Calculated properties

DFT (PBEsol) predicts that Be3Zn2Te5 (R3m) has an average volume per atom of 24.4 Å^3/atom. r2SCAN meta-GGA predicts that CrIr3 (P2/m) (remark: not the ground state) has an average volume per atom of 13.9 Å^3/atom. optB88-vdW gives AlZr₂Sb₃ (P4̄m2, no. 115) an average volume per atom of 23.0 Å^3/atom. DFT (PBEsol) predicts that CaTl2I4 (C2/m) has an average volume per atom of 40.1 Å^3/atom. PET-MAD-S 1.6 (machine-learned potential) gives TiWPtAl3 (Amm2) an average volume per atom of 15.1 Å^3/atom. HSE06 hybrid DFT predicts that SnCdCu₂STe₃ (Cm, no. 8) (at 1.5 GPa) has an average volume per atom of 27.2 Å^3/atom. SOGGA predicts that Pb₂Ba₂As₂O (I4/mmm, no. 139) has an average volume per atom of 27.9 Å^3/atom. PET-OMat-S+D3(BJ) (machine-learned potential) predicts that Al₂Ga₂BAs₅ (R3m, no. 160) has an average volume per atom of 21.0 Å^3/atom. DFT (PBEsol) gives Hg₅CdS₂Se₄ (P1, no. 1) (+0.5% biaxial strain in the (001) plane) an average volume per atom of 27.6 Å^3/atom. BEEF-vdW gives In₂CuPtTi₂ (P6̄m2, no. 187) an average volume per atom of 17.6 Å^3/atom. PET-OMat-S (machine-learned potential) gives AlIn₂Sc₂N₅ (C2/m, no. 12) an average volume per atom of 11.6 Å^3/atom. HSE06 hybrid DFT gives Y2GaC (R-3m) an average volume per atom of 21.5 Å^3/atom.